Calculated properties

1. gaseous Pt(PF3)⁻, doublet, anion of: (trifluorophosphine)platinum: ωB97X-D3(BJ) Hirshfeld charge q(Pt) -0.65 e, PF3 ligand charge (Hirshfeld) -0.35 e, Hirshfeld spin population on the Pt atom 0.90, Hirshfeld spin population on the trifluorophosphine ligand 0.10
2. gaseous PtH, name: platinum monohydride: ωB97X-D3(BJ) Hirshfeld charge q(Pt) 0.06 e, Hirshfeld charge q(H) -0.06 e, Hirshfeld spin population on the Pt atom 0.97, Hirshfeld spin population on the H atom 0.03